First-principles data

1. SrMg2O3 (Immm), temperature: 300, mass of: Mg, mass: 65.4: Boltzmann equation in PET-MAD, on a structure that the potential relaxed and DFT didn't, with Mg's mass set to 65.4 average lattice thermal conductivity at 300 K from the Boltzmann transport equation (machine-learned potential, mass of one element changed) 8.15 W/(m·K), κL along the highest-κL direction with one element's mass modified (BTE, MLIP, 300 K) 9.80 W/(m·K), smallest eigenvalue of κ_lat (MLIP, phonon BTE, T = 300 K, one element's mass altered) 6.74 W/(m·K), ratio of maximum to minimum directional lattice thermal conductivity at 300 K from the Boltzmann transport equation with a machine learning potential and a modified atomic mass for one element 1.45, average κL at 300 K without isotope scattering (MLIP, BTE, one element's mass altered) 8.28 W/(m·K), mean relative phonon linewidth at 300 K (BTE, machine-learning potential, one element's mass changed) 2.19 %
2. MgSc2O4 (Fdd2), temperature: 300, mass of: Mg, mass: 50.9: Boltzmann equation in PET-MAD, on a structure that the potential relaxed and DFT didn't, with Mg's mass set to 50.9 average lattice thermal conductivity at 300 K from the Boltzmann transport equation (machine-learned potential, mass of one element changed) 6.56 W/(m·K), κL along the highest-κL direction with one element's mass modified (BTE, MLIP, 300 K) 8.83 W/(m·K), smallest eigenvalue of κ_lat (MLIP, phonon BTE, T = 300 K, one element's mass altered) 4.54 W/(m·K), ratio of maximum to minimum directional lattice thermal conductivity at 300 K from the Boltzmann transport equation with a machine learning potential and a modified atomic mass for one element 1.95, average κL at 300 K without isotope scattering (MLIP, BTE, one element's mass altered) 6.61 W/(m·K), mean relative phonon linewidth at 300 K (BTE, machine-learning potential, one element's mass changed) 1.95 %